{"formula": "MgSc5N6(10-1) surface", "sg": "C2/m", "xc": "DFT-r2SCAN", "work function [eV]": 4.56}